Computed values

At the HSE06 with spin-orbit coupling level, AgBiTe2 (space group R-3m) shows a band gap with spin-orbit coupling in HSE06 of 0.15 eV, a spin splitting at the valence edge in HSE06 of 0.000 meV, a Rashba coefficient of the valence edge in HSE06 of 0.00 eV Å, a spin splitting at the conduction edge in HSE06 of 0.000 meV, a Rashba coefficient of the conduction edge in HSE06 of 0.00 eV Å and a valley splitting of the valence edge in HSE06 of 0.000 meV. In experiments on AgBiTe2 (rocksalt (B1), Fm-3m), the band gap is 0.3 eV.

According to HSE06 with spin-orbit coupling, SrLu2O4 (space group Cmcm) has a band gap with spin-orbit coupling in HSE06 of 4.70 eV, a spin splitting at the valence edge in HSE06 of 0.000 meV, a Rashba coefficient of the valence edge in HSE06 of 0.00 eV Å, a spin splitting at the conduction edge in HSE06 of 0.000 meV, a Rashba coefficient of the conduction edge in HSE06 of 0.00 eV Å and a valley splitting of the valence edge in HSE06 of 0.000 meV.